First-principles data

Cs6Au2IBr3 in C2 | MN15 (remark: doubtful: it includes the strain energy of another functional's geometry) | energy of mixing from Cs3AuI2 and Cs3AuBr2 in the Immm structure: 1.965 meV/atom